First-principles data

Calculations on CaMo2O4 (Fd-3m) with r2SCAN+U, under hydrostatic pressure yield a bulk modulus under hydrostatic pressure of 140 GPa.
Calculations on ScAl2CON (#160) with r2SCAN, under hydrostatic pressure yield a bulk modulus under hydrostatic pressure of 193 GPa.